Computed values

With hybrid DFT (HSE06), we obtain for Ru₄IrNiAl₆ in P4mm, No. 99 a computed bandgap of 0.0 eV.
Calculations on SnPb₅SeTe₅ in Cm, No. 8 with hybrid DFT (HSE06) yield a computed bandgap of 1.0 eV.
Calculations on CaCuO₂ in Cmmm, No. 65 (+1.5% isotropic strain within the (010) plane) with PBEsol+DMFT yield a computed bandgap of 1.5 eV. In experiments on unstrained CaCuO2 (P4/mmm), the band gap is 1.5 eV.
Calculations on SbB3N4 in Cm with hybrid DFT (HSE06) yield a computed bandgap of 0.0 eV.
Calculations on rhodochrosite (MnCO₃) in R3̄c, No. 167 (+2% uniaxial deformation along [0001]) with mBJ yield a computed bandgap of 4.6 eV.
With mBJ, we obtain for In₃GaAs₂Sb₂ in Fmm2, No. 42 (+0.75% isotropic strain within the (001) plane) a computed bandgap of 0.3 eV.
Calculations on Cr₄Ga in I4/m, No. 87 with LAK yield a computed bandgap of 0.0 eV.
With M05, we obtain for In₄Ta₂O₁₁ in P1̄, No. 2 (same cell size and shape as Bi₄Ta₂O₁₁) a computed bandgap of 3.8 eV.
Calculations on Fe₉Al₂Si in P3̄m1, No. 164 with HISS yield a computed bandgap of 0.0 eV.
Calculations on YScGaN₃ in Imm2, No. 44 (7.5 GPa) with LDA (VWN) yield a computed bandgap of 0.8 eV.
With hybrid DFT (HSE06), we obtain for Hf2PdSi2 in C2/m a computed bandgap of 0.0 eV.
With hybrid DFT (HSE06), we obtain for Ca2La3YO8 in Amm2 a computed bandgap of 4.0 eV.